Calculated properties

* Pn$\bar{3}$m Cu$_{2}$O(111)/P6$_{3}$/mmc MoTe$_{2}$(0001): r²SCAN+rVV10 work of separation per unit area 0.692 J/m2, smallest cross-interface atomic separation 2.58 Å, interface dipole 0.556 eV
* P$\bar{3}$m1 TiSe$_{2}$(0001) on P2/c InNbO$_{4}$(110): r²SCAN+rVV10 with HSE06 band edges (remark: this method failed a lab check: a barrier's change between two metals on one substrate) barrier height Φ$_{Bn}$ 2.63 eV, barrier height Φ$_{Bp}$ 2.24 eV
* Pmc21 AlInN2(100) [wurtzite (11-20)] on Ibam SiS2(010): r²SCAN+rVV10 with HSE06 band edges valence band lineup (AlInN$_{2}$ measured from SiS$_{2}$) 1.37 eV, conduction band lineup (AlInN$_{2}$ measured from SiS$_{2}$) 0.00993 eV
* R$\bar{3}$m Sb(0001)/R$\bar{3}$ In$_{6}$WO$_{12}$(11$\bar{2}$0): r²SCAN+rVV10 smallest cross-interface atomic separation 2.11 Å, interface dipole -0.0832 eV
* I41/amd WB(001) on I-42m Cu2CdGeTe4(001): r²SCAN+rVV10 smallest cross-interface atomic separation 2.20 Å, interface dipole 0.192 eV
* β-Ga2O3/β-Al1.25In0.5Ga0.25O3 on β-Al1.25In0.5Ga0.25O3(010): a dielectric-dependent hybrid+SOC (remark: this method failed a lab check: barrier for holes) valence band lineup (β-Ga$_{2}$O$_{3}$ measured from β-Al$_{1.25}$In$_{0.5}$Ga$_{0.25}$O$_{3}$) 0.146 eV
* junction between Si$_{0.65625}$Ge$_{0.3125}$Sn$_{0.03125}$ and SiSn (Sn content 6.25%), coherently strained to (001)-oriented Ge: HSE06+SOC conduction band lineup (Si$_{0.9375}$Sn$_{0.0625}$ measured from Si$_{0.65625}$Ge$_{0.3125}$Sn$_{0.03125}$) -0.196 eV, valence band lineup (Si$_{0.65625}$Ge$_{0.3125}$Sn$_{0.03125}$ measured from Si$_{0.9375}$Sn$_{0.0625}$) 0.105 eV, calculated E$_{g}$(Si$_{0.65625}$Ge$_{0.3125}$Sn$_{0.03125}$) 0.636 eV, calculated E$_{g}$(Si$_{0.9375}$Sn$_{0.0625}$) 0.545 eV
* Nb(110) bonded to CaZrO$_{3}$(001): r²SCAN+rVV10 (remark: this method failed a lab check: a work of adhesion's change between two substrates) interface separation energy 2.03 J/m2, work of adhesion (lesser of the work of separation and twice the metal surface energy) 2.03 J/m2, contact angle 100 deg
* Ag(111) contact to ML PtS$_{2}$: r²SCAN+rVV10 unrelaxed work of separation W$_{sep}$ 0.887 J/m2, monolayer–substrate separation 2.47 Å, work function Φ of the contact 4.35 eV, ΔE$_{vac}$ on adding the sheet 0.660 eV
* junction between GaP and In$_{0.1875}$Al$_{0.8125}$As$_{0.125}$P$_{0.875}$, coherently strained to (001)-oriented GaP: HSE06+SOC conduction band lineup (In$_{0.1875}$Al$_{0.8125}$As$_{0.125}$P$_{0.875}$ measured from GaP) -0.529 eV, valence band lineup (GaP measured from In$_{0.1875}$Al$_{0.8125}$As$_{0.125}$P$_{0.875}$) 0.253 eV, calculated E$_{g}$(GaP) 2.22 eV, calculated E$_{g}$(In$_{0.1875}$Al$_{0.8125}$As$_{0.125}$P$_{0.875}$) 1.94 eV
* Fm$\bar{3}$m CeO$_{2}$(111)/F$\bar{4}$3m GaAs(111)A, coincidence cell 3: r²SCAN+rVV10 work of separation per unit area 1.54 J/m2, smallest cross-interface atomic separation 1.90 Å, interface dipole -0.293 eV
* Ag(111) bonded to Sr-terminated SrSnO$_{3}$(010): r²SCAN+rVV10 equilibrium interfacial distance d$_{0}$ 2.75 Å
* Zr3Si on amorphous HfO2: r²SCAN (remark: a learned potential made the glass; this method failed a lab check: effective work function on HfO₂) effective work function 3.58 eV
* Pa-3 FeS2(100) on P63mc ZnO(11-20): r²SCAN+rVV10 work of separation per unit area 1.95 J/m2, smallest cross-interface atomic separation 2.15 Å, interface dipole 0.0890 eV
* Fm-3m Ag(100) on Pm-3m RbCaF3(100): r²SCAN+rVV10 smallest cross-interface atomic separation 2.79 Å, interface dipole 1.22 eV
* I4/m Ga2Te5(101) on Pnma Ca3SiO(100): r²SCAN+rVV10 with HSE06 band edges valence band lineup (Ga$_{2}$Te$_{5}$ measured from Ca$_{3}$SiO) -0.790 eV, conduction band lineup (Ga$_{2}$Te$_{5}$ measured from Ca$_{3}$SiO) 0.151 eV
* P$\bar{4}$3m Cu$_{3}$TaSe$_{4}$(100)/P4/nmm PbClF(001): r²SCAN+rVV10 with HSE06 band edges valence band lineup (Cu$_{3}$TaSe$_{4}$ measured from PbClF) 2.58 eV, conduction band lineup (Cu$_{3}$TaSe$_{4}$ measured from PbClF) 0.688 eV
* P4132 Ta3Al2C(110) on Fm-3m CaO(100), fit 2: r²SCAN+rVV10 (remark: this method failed a lab check: work of separation) work of separation per unit area 1.30 J/m2
* Pt(111) bonded to WO$_{3}$(010): r²SCAN+rVV10 equilibrium interfacial distance d$_{0}$ 1.88 Å
* P4$_{3}$2$_{1}$2 SiO$_{2}$(101)/Pnma CaH$_{2}$(011): r²SCAN+rVV10 with HSE06 band edges valence band lineup (SiO$_{2}$ measured from CaH$_{2}$) -2.80 eV, conduction band lineup (SiO$_{2}$ measured from CaH$_{2}$) 0.659 eV
* F$\bar{4}$3m AlP(110)/Pnnm CaCl$_{2}$(110), coincidence cell 2: r²SCAN+rVV10 work of separation per unit area 0.557 J/m2, smallest cross-interface atomic separation 2.26 Å, interface dipole 0.148 eV
* WSSe on GeSe: HSE06 with r²SCAN's spin-orbit shift calculated E$_{g}$(GeSe) 1.82 eV, calculated E$_{g}$(WSSe) 1.90 eV
* P4/mmm MnAl(001) on Fm-3m HoTe(100): r²SCAN+rVV10 work of separation per unit area 1.59 J/m2, smallest cross-interface atomic separation 2.64 Å
* I4/mcm Ta$_{5}$Si$_{3}$(211)/C2/m As$_{2}$Te$_{3}$(001): r²SCAN+rVV10 (remark: this method failed a lab check: work of separation) work of separation per unit area 2.61 J/m2
* Immm Na$_{2}$PtO$_{2}$(010)/Fd$\bar{3}$m Ge(110), coincidence cell 2: r²SCAN+rVV10 work of separation per unit area 0.959 J/m2, smallest cross-interface atomic separation 2.03 Å, interface dipole -1.93 eV
* Fm$\bar{3}$m Au(100) on I4/mmm Rb$_{2}$HgO$_{2}$(001), coincidence cell 2: r²SCAN+rVV10 with HSE06 band edges (remark: this method failed a lab check: a barrier's change between two metals on one substrate) barrier height Φ$_{Bn}$ 2.65 eV, barrier height Φ$_{Bp}$ 0.745 eV
* junction between In$_{0.125}$Ga$_{0.875}$As$_{0.125}$P$_{0.875}$ and In$_{0.375}$Al$_{0.3125}$Ga$_{0.3125}$As, coherently strained to (001)-oriented GaAs: HSE06+SOC conduction band lineup (In$_{0.375}$Al$_{0.3125}$Ga$_{0.3125}$As measured from In$_{0.125}$Ga$_{0.875}$As$_{0.125}$P$_{0.875}$) -0.208 eV, valence band lineup (In$_{0.125}$Ga$_{0.875}$As$_{0.125}$P$_{0.875}$ measured from In$_{0.375}$Al$_{0.3125}$Ga$_{0.3125}$As) -0.236 eV, calculated E$_{g}$(In$_{0.125}$Ga$_{0.875}$As$_{0.125}$P$_{0.875}$) 1.77 eV, calculated E$_{g}$(In$_{0.375}$Al$_{0.3125}$Ga$_{0.3125}$As) 1.33 eV
* Co(0001) bonded to TiO2-terminated BaTiO$_{3}$(001): r²SCAN+rVV10 (remark: this method failed a lab check: a work of adhesion's change between two substrates) interface separation energy 1.71 J/m2, work of adhesion (lesser of the work of separation and twice the metal surface energy) 1.71 J/m2, contact angle 109 deg
* P$\bar{6}$m2 TaN(10$\bar{1}$1) on I$\bar{4}$2d AgInS$_{2}$(110): r²SCAN+rVV10 with HSE06 band edges (remark: this method failed a lab check: a barrier's change between two metals on one substrate) barrier height Φ$_{Bn}$ -0.0817 eV, barrier height Φ$_{Bp}$ 1.54 eV
* MoTeS/WSTe heterobilayer: r²SCAN+rVV10 (remark: unreliable, as it has next to no gap) interlayer binding energy per unit area 18.9 meV Å⁻², interlayer distance d 3.63 Å, interface dipole 0.552 eV
* P$\bar{6}$m2 GaSe(0001)/Cm ScAl$_{3}$N$_{4}$(010) [wurtzite (11-20)]: r²SCAN+rVV10 with HSE06 band edges valence band lineup (GaSe measured from ScAl$_{3}$N$_{4}$) 0.610 eV, conduction band lineup (GaSe measured from ScAl$_{3}$N$_{4}$) -2.65 eV
* Fm$\bar{3}$m Rh(100) on I4/mmm Ba$_{2}$SnO$_{4}$(001), coincidence cell 2: r²SCAN+rVV10 with HSE06 band edges (remark: this method failed a lab check: a barrier's change between two metals on one substrate) barrier height Φ$_{Bn}$ 1.48 eV, barrier height Φ$_{Bp}$ 2.94 eV